{"compound": "the reaction cyclo[C(CH3)(SiI)CHCHCHCH]* → (MeCp)* + SiI* on Si-terminated ZrSi2(021) (axes c < a < b)", "method": "rev-vdW-DF2", "remark": "not checked against measurements", "reaction energy (each species adsorbed separately) [eV]": -0.77}
{"compound": "amorphous Ga-Zn oxide (Ga:Zn = 1:1)", "system": "Zn atom (neighbours O at 1.93, 1.98 and 2.10 Å; nearest metal Ga at 2.84 Å; 1.86 Å from the defect) at an O vacancy (charge +1; the missing O was bonded to 2 Ga and 2 Zn; nearest metals Zn at 1.9 Å, Ga at 2.0 Å, Ga at 2.5 Å, Zn at 2.6 Å and Zn at 3.1 Å)", "method": "HSE06 on r²SCAN geometries", "remark": "a learned potential made the glass; this form is never the stable one in HSE06", "net s spin on the atom (in its PAW sphere) [electrons]": 0.056, "net p spin on the atom (in its PAW sphere) [electrons]": 0.052, "net d spin on the atom (in its PAW sphere) [electrons]": 0.007}
{"compound": "the aqueous cleavage of the Si-N bond of Si(NHSiH3)2(NH2)-NHSiH3 (a cluster model of silicon nitride) by acid hydrolysis with H3O⁺", "system": "3 further explicit waters, etchant at 1 mol/L, associative path", "method": "ωB97M-V/C-PCM//B3LYP-D4", "remark": "this method missed its lab check", "Gibbs energy of the product complex relative to the separated reactants (25 °C) [kJ/mol]": -62.9}
{"compound": "β-Ga2O3", "system": "Cr substitutional on Ga, 4-fold O-coordinated Ga site, mean distance 1.84 Å, total magnetic moment 0 μB for q = +3 and 1 μB for q = +2", "method": "r²SCAN", "remark": "a lower electronic state was found; one charge would lose its carrier to a band; such energies were too low in their lab check", "vertical emission energy if radiative (electron capture at charge +3) [eV]": 2.06}
{"compound": "polar orthorhombic (Pca21) HfO2 with Ba on 9.38% of the cation sites and compensating vacancies on 4.69% of the O sites", "system": "stress-free, one quasi-random Hf29Ba3O61 cell, uniform polarization reversal with the polar and spacer layers swapping roles", "method": "r²SCAN+rVV10", "remark": "not checked against measurements; a more distorted form of the stress-free polar phase is lower; includes an atom's hop to another site; another path to the same state is lower", "switching barrier [meV per formula unit]": 71.8}
{"compound": "the gas-phase reaction BH2N(C(CH3)(NCH3))(CH3) → CH3NC(CH3)NCH2 + BH3", "method": "RPBE//PBE0-D3(BJ)", "remark": "the same calculation in ωB97M-V missed its lab check on main-group barriers; the saddle lies below the separated products", "activation enthalpy at 298 K (one step) [kJ/mol]": 132.0}
{"compound": "Co-for-W substitution in a freestanding 2H-phase WS2 monolayer", "method": "rev-vdW-DF2", "remark": "its spin or shape changed in this method; such values missed their lab check", "transition level above valence band (+1/0) [eV]": 0.28, "transition level below conduction band (+1/0) [eV]": 1.59, "transition level relative to the vacuum level (+1/0) [eV]": -5.65}
{"compound": "thiophene adsorbed on Si(100)-(2×1), with one H on each dimer atom", "system": "intact molecule, surface coverage 0.85 nm^-2", "method": "r²SCAN+rVV10", "shortest nonbonded distance from adsorbate S to surface H [Å]": 2.89}
{"compound": "a-Al2O3 (7.2 OH/nm²)", "system": "reaction O-[C4H12NSi]* + HfCl4 → O-HfCl3* + [C4H12NSi]Cl at a full inhibitor layer of bis(dimethylamino)dimethylsilane (bound by SiMe2(NMe2)2 + H* → SiC4H12N* + C2H7N; 1.8 per nm²), surface cell area 1.11 nm²", "method": "r²SCAN+rVV10", "remark": "not checked against measurements; an unconfirmed saddle; one patch of a glass that a learned potential made; the slab has a lower form", "transition-state energy (relative to the separated reactants) [eV]": 0.63, "activation barrier (from the adsorbed state) [eV]": 2.09}
{"compound": "H2O2 on AlN(0001) terminated by a 3:1 mix of NH2 and NH3 on the top Al atoms", "system": "intact molecule, surface coverage 1.00 nm^-2", "method": "ωB97M-V//r²SCAN+rVV10", "remark": "not checked against measurements; the slab has an unscreened polarization field", "adsorption energy (negative if bound) [eV]": -0.47}
{"compound": "Ag(110)", "method": "r²SCAN+rVV10", "work function [eV]": 4.19}
{"compound": "O atom elimination from RhOCl2 upon gas-phase electron capture to leave the RhCl2⁻ anion", "method": "r²SCAN-D4//ωB97X-D3(BJ)", "remark": "not checked against measurements", "thermochemical threshold energy at 0 K [eV]": 0.87}